DFT results

formula  symmetry  theory  result
monoclinic AlGaAg  C2/m  r2SCAN meta-GGA  plasma frequency ωp 6.86 eV; RMS Fermi velocity 10.8 ×10⁵ m/s; interconnect figure of merit ρλ 12.0 ×10⁻¹⁶ Ω m²; minimum unscreened plasma frequency 5.91 eV; maximum plasma energy ħω_p 7.53 eV; product of resistivity and electron mean free path along the most favourable axis 10.1 ×10⁻¹⁶ Ω m²
orthorhombic Rh₃Co₃Ta₂  Pmmm  r2SCAN meta-GGA  plasma frequency ωp 3.92 eV; RMS Fermi velocity 3.83 ×10⁵ m/s; interconnect figure of merit ρλ 13.8 ×10⁻¹⁶ Ω m²; minimum unscreened plasma frequency 3.17 eV; maximum plasma energy ħω_p 4.27 eV; product of resistivity and electron mean free path along the most favourable axis 11.4 ×10⁻¹⁶ Ω m²
ZnNi2Se3  P-3m1  r2SCAN meta-GGA  plasma frequency ωp 2.67 eV; RMS Fermi velocity 5.30 ×10⁵ m/s; interconnect figure of merit ρλ 38.2 ×10⁻¹⁶ Ω m²; minimum unscreened plasma frequency 2.38 eV; maximum plasma energy ħω_p 2.80 eV; product of resistivity and electron mean free path along the most favourable axis 33.8 ×10⁻¹⁶ Ω m²
trigonal Pt₄Pd₇Ru  P-3m1  r2SCAN meta-GGA  plasma frequency ωp 6.19 eV; RMS Fermi velocity 3.90 ×10⁵ m/s; interconnect figure of merit ρλ 6.24 ×10⁻¹⁶ Ω m²; minimum unscreened plasma frequency 4.06 eV; maximum plasma energy ħω_p 7.02 eV; product of resistivity and electron mean free path along the most favourable axis 4.94 ×10⁻¹⁶ Ω m²
monoclinic Ti₂Zr₄C₃S₃  C2/c  r2SCAN meta-GGA  plasma frequency ωp 2.67 eV; RMS Fermi velocity 4.37 ×10⁵ m/s; interconnect figure of merit ρλ 32.6 ×10⁻¹⁶ Ω m²; minimum unscreened plasma frequency 1.74 eV; maximum plasma energy ħω_p 3.03 eV; product of resistivity and electron mean free path along the most favourable axis 25.8 ×10⁻¹⁶ Ω m²
tetragonal PdNi₄Sc₅  P4/mmm  r2SCAN meta-GGA  plasma frequency ωp 5.90 eV; RMS Fermi velocity 5.77 ×10⁵ m/s; interconnect figure of merit ρλ 8.37 ×10⁻¹⁶ Ω m²; minimum unscreened plasma frequency 5.49 eV; maximum plasma energy ħω_p 6.09 eV; product of resistivity and electron mean free path along the most favourable axis 7.87 ×10⁻¹⁶ Ω m²
tetragonal Ni₁₅TiGe₄  P4/mmm  r2SCAN meta-GGA  plasma frequency ωp 1.68 eV; RMS Fermi velocity 1.46 ×10⁵ m/s; interconnect figure of merit ρλ 29.0 ×10⁻¹⁶ Ω m²; minimum unscreened plasma frequency 1.40 eV; maximum plasma energy ħω_p 1.81 eV; product of resistivity and electron mean free path along the most favourable axis 26.2 ×10⁻¹⁶ Ω m²
orthorhombic In₂Mg₅Sr  Immm  r2SCAN meta-GGA  plasma frequency ωp 4.42 eV; RMS Fermi velocity 7.48 ×10⁵ m/s; interconnect figure of merit ρλ 19.8 ×10⁻¹⁶ Ω m²; minimum unscreened plasma frequency 4.29 eV; maximum plasma energy ħω_p 4.50 eV; product of resistivity and electron mean free path along the most favourable axis 19.3 ×10⁻¹⁶ Ω m²
BaPdSn2Ge  I4mm  r2SCAN meta-GGA  plasma frequency ωp 4.12 eV; RMS Fermi velocity 7.48 ×10⁵ m/s; interconnect figure of merit ρλ 22.7 ×10⁻¹⁶ Ω m²; minimum unscreened plasma frequency 3.59 eV; maximum plasma energy ħω_p 4.36 eV; product of resistivity and electron mean free path along the most favourable axis 21.1 ×10⁻¹⁶ Ω m²
CrMnPtZn  F-43m  r2SCAN meta-GGA  plasma frequency ωp 5.05 eV; RMS Fermi velocity 5.35 ×10⁵ m/s; interconnect figure of merit ρλ 11.4 ×10⁻¹⁶ Ω m²; spin polarization of the current 55 %
tetragonal Ag₂MgSc₂  P4/mbm  r2SCAN meta-GGA  plasma frequency ωp 3.79 eV; RMS Fermi velocity 3.24 ×10⁵ m/s; interconnect figure of merit ρλ 12.6 ×10⁻¹⁶ Ω m²; minimum unscreened plasma frequency 3.28 eV; maximum plasma energy ħω_p 4.65 eV; product of resistivity and electron mean free path along the most favourable axis 8.79 ×10⁻¹⁶ Ω m²
cubic Fe₂Mn₃  P4₁32  r2SCAN meta-GGA  plasma frequency ωp 2.14 eV; RMS Fermi velocity 1.63 ×10⁵ m/s; interconnect figure of merit ρλ 20.1 ×10⁻¹⁶ Ω m²; spin polarization of the current 36 %
Pt3RhTe8  C2/m  r2SCAN+rVV10  plasma frequency ωp 3.61 eV; RMS Fermi velocity 8.16 ×10⁵ m/s; interconnect figure of merit ρλ 33.4 ×10⁻¹⁶ Ω m²; minimum unscreened plasma frequency 2.96 eV; maximum plasma energy ħω_p 3.90 eV; product of resistivity and electron mean free path along the most favourable axis 29.1 ×10⁻¹⁶ Ω m²
monoclinic Ga₂Ni₄Y₂Sr  C2/m  r2SCAN meta-GGA  plasma frequency ωp 3.29 eV; RMS Fermi velocity 3.46 ×10⁵ m/s; interconnect figure of merit ρλ 18.0 ×10⁻¹⁶ Ω m²; minimum unscreened plasma frequency 2.35 eV; maximum plasma energy ħω_p 4.40 eV; product of resistivity and electron mean free path along the most favourable axis 11.0 ×10⁻¹⁶ Ω m²
orthorhombic SnZr₃  Pmmn  r2SCAN meta-GGA  plasma frequency ωp 2.81 eV; RMS Fermi velocity 3.02 ×10⁵ m/s; interconnect figure of merit ρλ 20.3 ×10⁻¹⁶ Ω m²; minimum unscreened plasma frequency 2.64 eV; maximum plasma energy ħω_p 3.10 eV; product of resistivity and electron mean free path along the most favourable axis 17.6 ×10⁻¹⁶ Ω m²
orthorhombic CoSrGe₂  Cmcm  r2SCAN meta-GGA  plasma frequency ωp 3.09 eV; RMS Fermi velocity 3.84 ×10⁵ m/s; interconnect figure of merit ρλ 20.5 ×10⁻¹⁶ Ω m²; minimum unscreened plasma frequency 2.08 eV; maximum plasma energy ħω_p 4.47 eV; product of resistivity and electron mean free path along the most favourable axis 10.1 ×10⁻¹⁶ Ω m²
NiAs-type CoS  -  r2SCAN meta-GGA  plasma frequency ωp 2.67 eV; RMS Fermi velocity 2.67 ×10⁵ m/s; interconnect figure of merit ρλ 19.7 ×10⁻¹⁶ Ω m²; minimum unscreened plasma frequency 2.17 eV; maximum plasma energy ħω_p 3.47 eV; product of resistivity and electron mean free path along the most favourable axis 12.4 ×10⁻¹⁶ Ω m²
orthorhombic WLa₃C₃  Cmcm  r2SCAN meta-GGA  plasma frequency ωp 2.29 eV; RMS Fermi velocity 3.92 ×10⁵ m/s; interconnect figure of merit ρλ 38.7 ×10⁻¹⁶ Ω m²; minimum unscreened plasma frequency 1.30 eV; maximum plasma energy ħω_p 3.51 eV; product of resistivity and electron mean free path along the most favourable axis 17.6 ×10⁻¹⁶ Ω m²
orthorhombic Y₅AsP₄  Immm  r2SCAN meta-GGA  plasma frequency ωp 1.69 eV; RMS Fermi velocity 5.85 ×10⁵ m/s; interconnect figure of merit ρλ 103 ×10⁻¹⁶ Ω m²; minimum unscreened plasma frequency 1.66 eV; maximum plasma energy ħω_p 1.71 eV; product of resistivity and electron mean free path along the most favourable axis 101 ×10⁻¹⁶ Ω m²
monoclinic Nb₉Ta₂  C2/m  r2SCAN meta-GGA  plasma frequency ωp 6.97 eV; RMS Fermi velocity 4.95 ×10⁵ m/s; interconnect figure of merit ρλ 5.48 ×10⁻¹⁶ Ω m²; minimum unscreened plasma frequency 6.77 eV; maximum plasma energy ħω_p 7.16 eV; product of resistivity and electron mean free path along the most favourable axis 5.25 ×10⁻¹⁶ Ω m²
tetragonal Zn₄Cu₂Sr  I4/mmm  r2SCAN meta-GGA  plasma frequency ωp 5.31 eV; RMS Fermi velocity 7.68 ×10⁵ m/s; interconnect figure of merit ρλ 14.0 ×10⁻¹⁶ Ω m²; minimum unscreened plasma frequency 5.22 eV; maximum plasma energy ħω_p 5.48 eV; product of resistivity and electron mean free path along the most favourable axis 13.9 ×10⁻¹⁶ Ω m²
tetragonal Al₂GaCo₅B₂  P4/mbm  r2SCAN meta-GGA  plasma frequency ωp 1.95 eV; RMS Fermi velocity 3.26 ×10⁵ m/s; interconnect figure of merit ρλ 45.3 ×10⁻¹⁶ Ω m²; minimum unscreened plasma frequency 1.57 eV; maximum plasma energy ħω_p 2.55 eV; product of resistivity and electron mean free path along the most favourable axis 27.0 ×10⁻¹⁶ Ω m²
tetragonal Zn₄Pd₁₅Sb  P4/mmm  r2SCAN meta-GGA  plasma frequency ωp 3.80 eV; RMS Fermi velocity 3.01 ×10⁵ m/s; interconnect figure of merit ρλ 13.1 ×10⁻¹⁶ Ω m²; minimum unscreened plasma frequency 3.32 eV; maximum plasma energy ħω_p 4.02 eV; product of resistivity and electron mean free path along the most favourable axis 11.8 ×10⁻¹⁶ Ω m²
ZrTiGa  P4/nmm  r2SCAN meta-GGA  plasma frequency ωp 3.86 eV; RMS Fermi velocity 4.01 ×10⁵ m/s; interconnect figure of merit ρλ 13.8 ×10⁻¹⁶ Ω m²; minimum unscreened plasma frequency 2.52 eV; maximum plasma energy ħω_p 4.38 eV; product of resistivity and electron mean free path along the most favourable axis 10.6 ×10⁻¹⁶ Ω m²
monoclinic Y₃Te₂Se₂  C2/m  r2SCAN+rVV10  plasma frequency ωp 3.12 eV; RMS Fermi velocity 6.33 ×10⁵ m/s; interconnect figure of merit ρλ 32.8 ×10⁻¹⁶ Ω m²; minimum unscreened plasma frequency 2.64 eV; maximum plasma energy ħω_p 3.73 eV; product of resistivity and electron mean free path along the most favourable axis 23.3 ×10⁻¹⁶ Ω m²
tetragonal Rh₄Y₂Ge₃Sb  P-4m2  r2SCAN meta-GGA  plasma frequency ωp 3.97 eV; RMS Fermi velocity 5.19 ×10⁵ m/s; interconnect figure of merit ρλ 16.8 ×10⁻¹⁶ Ω m²; minimum unscreened plasma frequency 2.73 eV; maximum plasma energy ħω_p 4.46 eV; product of resistivity and electron mean free path along the most favourable axis 13.4 ×10⁻¹⁶ Ω m²
monoclinic ThCeNa₂Te₄  P2/m  r2SCAN+rVV10  plasma frequency ωp 1.86 eV; RMS Fermi velocity 2.49 ×10⁵ m/s; interconnect figure of merit ρλ 39.8 ×10⁻¹⁶ Ω m²; minimum unscreened plasma frequency 1.63 eV; maximum plasma energy ħω_p 2.12 eV; product of resistivity and electron mean free path along the most favourable axis 31.5 ×10⁻¹⁶ Ω m²
trigonal Al₆PtY₂  P-3m1  r2SCAN meta-GGA  plasma frequency ωp 4.04 eV; RMS Fermi velocity 5.37 ×10⁵ m/s; interconnect figure of merit ρλ 17.1 ×10⁻¹⁶ Ω m²; minimum unscreened plasma frequency 3.94 eV; maximum plasma energy ħω_p 4.09 eV; product of resistivity and electron mean free path along the most favourable axis 16.8 ×10⁻¹⁶ Ω m²
trigonal GaSrGe  P3m1  r2SCAN meta-GGA  plasma frequency ωp 3.94 eV; RMS Fermi velocity 6.24 ×10⁵ m/s; interconnect figure of merit ρλ 20.4 ×10⁻¹⁶ Ω m²; minimum unscreened plasma frequency 3.78 eV; maximum plasma energy ħω_p 4.03 eV; product of resistivity and electron mean free path along the most favourable axis 19.5 ×10⁻¹⁶ Ω m²
La6Sb3AsS2  C2/m  r2SCAN+rVV10  plasma frequency ωp 3.25 eV; RMS Fermi velocity 5.86 ×10⁵ m/s; interconnect figure of merit ρλ 28.3 ×10⁻¹⁶ Ω m²; minimum unscreened plasma frequency 3.18 eV; maximum plasma energy ħω_p 3.36 eV; product of resistivity and electron mean free path along the most favourable axis 27.7 ×10⁻¹⁶ Ω m²
La2Rh7  R-3m  r2SCAN meta-GGA  plasma frequency ωp 3.38 eV; RMS Fermi velocity 2.95 ×10⁵ m/s; interconnect figure of merit ρλ 13.8 ×10⁻¹⁶ Ω m²; minimum unscreened plasma frequency 2.33 eV; maximum plasma energy ħω_p 3.80 eV; product of resistivity and electron mean free path along the most favourable axis 11.4 ×10⁻¹⁶ Ω m²
rhombohedral Ag₁₂TeO₇  R-3  r2SCAN meta-GGA  plasma frequency ωp 2.05 eV; RMS Fermi velocity 3.22 ×10⁵ m/s; interconnect figure of merit ρλ 39.0 ×10⁻¹⁶ Ω m²; minimum unscreened plasma frequency 2.03 eV; maximum plasma energy ħω_p 2.08 eV; product of resistivity and electron mean free path along the most favourable axis 38.9 ×10⁻¹⁶ Ω m²